Calculated properties

Task: estimate the r²SCAN result for an In atom (with a share of the trapped electrons; neighbours O at 2.08, 2.18 and 2.22 Å; nearest metal Zn at 2.97 Å; 5.04 Å from the defect) at an O vacancy holding one H (charge -1; as H on metal; the missing O was bonded to 1 In and 2 Zn; nearest metals Zn at 1.7 Å, Zn at 1.9 Å, In at 2.1 Å, Zn at 3.3 Å and Zn at 3.5 Å) in amorphous indium-zinc oxide (1:1 In:Zn) (remark: a learned potential made the glass; it may ionize in a larger cell; metals trap two of the electrons, and in HSE06 such forms are almost never as stable as charge +1).
Answer: defect-induced increase in the s-electron population of the atom's sphere 0.19

Q: What does r²SCAN give for an In atom (bonded to 5 O and 1 H; to 5 O without the defect; 2.22 Å from the defect) at interstitial H (charge -1; as H on metal; nearest metals In at 1.9 Å, In at 2.0 Å, In at 2.2 Å, In at 3.0 Å and Zn at 3.3 Å) in amorphous indium-zinc oxide (2:1 In:Zn) (remark: such values missed their lab check, which had only other elements; a learned potential made the glass; usually not the lowest form at this charge; includes a lasting rearrangement of the glass)?
A: The C_Q(¹¹⁵In) is 160 MHz and the quadrupole asymmetry parameter η is 0.43.

Q: What does ωB97M-V//ωB97X-D3(BJ) give for the gas-phase protonolysis CpIn + CH3OH → In(CH3O) + CpH?
A: The Eckart transmission coefficient for the highest-energy transition state at 100 °C is 1, the Eckart transmission coefficient for the highest-energy transition state at 200 °C is 1, the Eckart transmission coefficient for the highest-energy transition state at 300 °C is 1 and the Eckart transmission coefficient for the highest-energy transition state at 400 °C is 1.

Q: What does r²SCAN give for an O atom (bonded to 1 In and 3 Zn; 2.86 Å from the defect) at an O vacancy holding two H (charge 0; as two H on metals; the missing O was bonded to 1 In, 1 Ga and 1 Zn; nearest metals Ga at 1.7 Å, Zn at 2.0 Å, In at 2.6 Å, Zn at 3.0 Å and In at 3.6 Å) in InGaZnO4 (amorphous, low density, 5.24 g/cm³) (remark: such values missed their lab check; a learned potential made the glass; includes a lasting rearrangement of the glass)?
A: The C_Q (e²qQ/h) of ¹⁷O is 2.85 MHz and the quadrupole asymmetry parameter η is 0.62.

Task: estimate the result of a mean-field microkinetic model on rev-vdW-DF2 (worse than guessing on published processes) for thermal ALD of Co on Co(0001) from Co(iPr-amd)2, then CH3CH(CH3)OH (doses: 10 Pa for 2 s then 100 Pa for 10 s, with 5 s purges, iPr-amd: N,N'-diisopropylacetamidinate) (remark: this model missed its lab check; may miss an oxide, with no Hubbard U; the precursor already loosens a ligand as it lands; the model has no sink for the precursor's carbon, so any that stays limits growth; saturation is unsure, as dense layers rebuild the surface; no growth of Co, with solid C favoured; that may be false, as this functional puts deposition too far uphill).
Answer: net Co GPC at 100 °C 0.00 atoms/nm², net Co GPC at 200 °C 0.00 atoms/nm², net Co GPC at 300 °C 0.00 atoms/nm² and net Co GPC at 400 °C 0.00 atoms/nm²

Task: estimate the r²SCAN result for Al substituting for Si at the Si core of an intrinsic (vacancy-type) Frank partial in hexagonal silicon carbide (SiC) in No. 186 (4H polytype, b = 1/4[0001], u = ⟨11-20⟩, stacking-fault plane (0001), lowest-energy core model found, linear defect density 1 per 12.3 Å) (remark: this method missed its lab check in Si; the clean core has a lower form, which was corrected for).
Answer: segregation energy from the bulk (charge state -1) to the dislocation core (charge state 0), Fermi level at mid-gap, sign chosen so that positive means attraction 0.65 eV and defect–dislocation interaction energy at defect charge q = -1, with attraction counted as positive 0.66 eV

Q: What does harmonic transition-state theory on r²SCAN+rVV10//rev-vdW-DF2 give for the decomposition of surface-bound SiH3N(CH3)2 to surface-bound SiH2N(CH3)2 and H on Si-terminated CoSi2(111) bearing an EtCp precoverage of 3.4 per nm² (1.49 nm² of surface per periodic cell) (remark: the same calculation in rev-vdW-DF2 missed its lab check on clean surfaces' barriers; the layer has a lower arrangement that the search missed; the barrier may be too high, as the path starts above the reactants' lowest state; may be too fast, as any rise to the separated fragments isn't counted)?
A: The log10 of the forward rate coefficient in s⁻¹ at 200 °C is -7.5, the log10 of the forward rate coefficient in s⁻¹ at 300 °C is -4.4, the log10 of the forward rate coefficient in s⁻¹ at 400 °C is -2.3 and the decadic logarithm of the reactive sticking coefficient at 300 °C in the absence of blocking by the layer is -17.3.

Task: estimate the r²SCAN result for an O atom (bonded to 4 Zn; 3.56 Å from the defect) at an O vacancy with one H 2.6 Å away (charge +1; as H on metal; the missing O was bonded to 1 In and 3 Zn; the metals nearest to the vacant site are Zn at 2.4 Å, Zn at 2.6 Å, Zn at 2.7 Å, In at 2.9 Å and Zn at 3.1 Å) in amorphous indium-zinc oxide (1:5 In:Zn) (remark: such values missed their lab check; a learned potential made the glass; includes a lasting rearrangement of the glass).
Answer: C_Q (e²qQ/h) of ¹⁷O 1.45 MHz and quadrupole asymmetry parameter η 0.42

Task: estimate the LAK on r²SCAN geometries result for an In atom (neighbours O at 2.15, 2.20, 2.26, 2.32 and 2.38 Å; H at 1.80 Å; nearest metal In at 3.33 Å; 1.8 Å from the defect) at an O vacancy holding one H (charge +1; as H on metal; the missing O was bonded to 4 In; nearest metals In at 2.0 Å, In at 2.4 Å, In at 2.5 Å, In at 2.6 Å and In at 3.4 Å) in non-crystalline In2O3 (remark: such values missed their lab check, which had only other elements; a learned potential made the glass).
Answer: C_Q(¹¹⁵In) -327 MHz and quadrupole asymmetry parameter η 0.57

Q: What does rev-vdW-DF2 give for the surface reaction SiHOC(CH3)(CHC(CH3)(O))_ads → acac_ads + SiH_ads on Pt(111) (acac: acetylacetonate) (remark: this method missed its lab check)?
A: The reaction barrier measured from the adsorbed reactant is 0.96 eV.

Task: estimate the ωB97X-D3(BJ) result for the gas-phase oxidative addition NiCl2 + SiHCl3 → NiH(SiCl3)Cl2 (remark: a species has a lower, rearranged form; a species has a lower isomer; a species is a high-lying quintet, not what would really form).
Answer: change in entropy from reactants to products at 298 K and 1 bar -105.2 J/(mol K) and vibrational zero-point term in ΔrH -13.0 kJ/mol

Task: estimate the r²SCAN result for the Zr_{Si}–V_{O} center in α-quartz silica in No. 154 (most stable geometry for each charge state) (remark: not checked against measurements).
Answer: algebraically smallest eigenvalue of Pij, the elastic dipole tensor, in the 0 charge state (positive if the crystal expands) -1.8 eV, P2 (q = 0), elastic dipole tensor eigenvalue with P1 ≤ P2 ≤ P3 (positive for expansion) 4.9 eV and largest eigenvalue of the defect force-dipole tensor at charge 0 (positive when the defect expands the lattice) 7.6 eV

Q: What does harmonic transition-state theory on r²SCAN+rVV10//rev-vdW-DF2 give for the reaction AlCpCl* → Al(Cp)* + Cl* on Al/Co-terminated CoAl(110) (remark: the same calculation in rev-vdW-DF2 missed its lab check on barriers; an adsorbate's ring lies on the surface, and has nearly left its metal; the slab's lower magnetic state isn't used)?
A: The log10 of the forward rate coefficient in s⁻¹ at 200 °C is 2.7, the log10 of the forward rate coefficient in s⁻¹ at 300 °C is 4.4 and the log10 of the forward rate coefficient in s⁻¹ at 400 °C is 5.6.

Q: What does RPBE//rev-vdW-DF2 give for the reaction Ir(cod)(Cp)* → Ir(cyclo[CCHCHCHCH])(cod)* + H* on Ir(211) precovered with 7.7 O per nm² (1.82 nm² cell, cod: 1,5-cyclooctadiene) (remark: the barrier may be too low, as DFT didn't follow the whole path; any barrier to entering the layer is left out)?
A: The energy of the activated complex relative to the reactant in the gas phase is 0.77 eV.

Task: estimate the r²SCAN with semicore states result for an O atom (bonded to 1 In, 1 Ga and 1 Zn at 1.86 to 2.08 Å) in amorphous In-Ga-Zn oxide (In:Ga:Zn = 2:1:3) (defect-free, quenched sample 5) (remark: such values missed their lab check; a learned potential made the glass).
Answer: C_Q (e²qQ/h) of ¹⁷O 5.12 MHz

Q: What does r²SCAN+rVV10 give for the etch step I(g) → I (on its neighbour Ge), with the surface's Ge-Ge (the named bond) parted, and Ge-H formed (the first reaction of I• near the Ge-Ge dimer bond of (*Ge)2(*GeH)GeI) on Ge(100)-(2×1) surface with every surface dimer terminated by one H per atom (simulation cell with a 1.28 nm² cross-section parallel to the surface) (remark: without the halogen atom's spin-orbit coupling)?
A: The zero-point correction to the apparent activation barrier, measured from the separated reactants is -0.01 eV.